DFT results

RPBE//r²SCAN+rVV10 run on clean Ge(111)-2×2 with adatoms, neutral N atom on Ge's site, 1.66 nm² cell (remark: r2SCAN+rVV10 missed its lab check; may include the trapping of the dopant's carrier) finished: segregation energy L6 → L1 (3-fold), negative = favourable = -1.44 eV, segregation energy, 6th atomic layer → 3rd atomic layer (negative = favourable) = -0.79 eV